Calculated properties

Crystal  Symmetry  Case  Method  Remark  E_form [eV]
Zn2Ni9Sb  P4/mmm  neutral Zn vacancy, 48-atom cell, from the pure elements  MACE-MPA-0 (machine-learned potential)  -  2.26
LaYGa2Al2  P-3m1  neutral Al vacancy, 24-atom cell, from the pure elements  PET-OMat-S (machine-learned potential)  -  1.54
Ti2Ir3Rh3  P-6m2  neutral Ti vacancy (site 1 of 2), 24-atom cell, from the pure elements  PET-OMAD-S (machine-learned potential)  -  4.94
AlB3P4  R3m  neutral B vacancy (site 2 of 3), 32-atom cell, from the pure elements  LDA  doubtful: it includes the strain energy of another functional's geometry  3.31
In4Ir2Y3  P-6  neutral Ir on the Y site, 27-atom cell, from the pure elements  MACE-MPA-0 (machine-learned potential)  -  3.18
Ru5La2Si4  Fmmm  neutral H interstitial, 33-atom cell, from the pure elements  r²SCAN+SOC  doubtful: it includes the strain energy of another functional's geometry  -0.49
InY3La12  P4/mmm  neutral La vacancy (site 1 of 5), 32-atom cell, from the pure elements  PET-OMat-S (machine-learned potential)  -  1.66
NbTaY6O14  C2/m  neutral O vacancy (site 4 of 5), 44-atom cell, from the pure elements  r²SCAN  -  7.13
PdZr6Te2  P31m  neutral Pd on the Zr site (12-fold site), 27-atom cell, from the pure elements  MACE-MPA-0 (machine-learned potential)  -  0.07
Lu2Ba2O5  Ima2  neutral O vacancy (site 3 of 3), 36-atom cell, from the pure elements  HSE06  doubtful: it includes the strain energy of another functional's geometry  5.82
MgSc2SnN4  Pmm2  neutral N vacancy (next to 2 Mg, 2 Sc and 1 Sn), 32-atom cell, from the pure elements  r²SCAN  -  2.30
SnSrF6  P312  neutral F vacancy, 24-atom cell, from the pure elements  TPSS  doubtful: it includes the strain energy of another functional's geometry  4.73
NiPt2Mg  P4/mmm  neutral Pt on the Ni site, 32-atom cell, from the pure elements  SevenNet-l3i5 (machine-learned potential)  -  -0.03
Sr3BaS4  Cmmm  neutral S vacancy (next to 2 Ba and 4 Sr), 48-atom cell, from the pure elements  r²SCAN  -  5.38
MgSn3  I4/mmm  neutral Mg vacancy, 32-atom cell, Mg-rich  BEEF-vdW  doubtful  0.36
Ni6Co2SiGe3  Pm  neutral Co vacancy (next to 5 Ge and 8 Ni), 24-atom cell, from the pure elements  PET-OMat-S (machine-learned potential)  -  0.35
Sn2F3Cl  P213  neutral Sn vacancy (site 1 of 2), 24-atom cell, from the pure elements  LDA  doubtful: it includes the strain energy of another functional's geometry  2.46
NbInO3  -  neutral In vacancy in a sheet, 30-atom cell, from the pure elements  MS0  doubtful: it includes the strain energy of another functional's geometry  1.21
K2S2O5  P21/m  neutral O vacancy (site 1 of 3), 36-atom cell, from the pure elements  LDA  doubtful: it includes the strain energy of another functional's geometry  3.09
Sr3Sb2S4Te2  R-3m  neutral Te self-interstitial, 33-atom cell, from the pure elements  LDA  doubtful: it includes the strain energy of another functional's geometry  1.70
Y8PSe4S3  R-3m  neutral Y vacancy (next to 3 S and 3 Se), 32-atom cell, from the pure elements  PBEsol  -  1.58
SnVNb14  P4/mmm  neutral Nb vacancy (site 1 of 5), 32-atom cell, from the pure elements  vdW-DF2  doubtful: it includes the strain energy of another functional's geometry  1.32
K3OBr  P4/mbm  neutral K vacancy (10-fold site), 30-atom cell, from the pure elements  r²SCAN  -  1.97
Al6GaAg2  C2/m  neutral C interstitial, 27-atom cell, from the pure elements  PET-OMat-S (machine-learned potential)  doubtful  1.42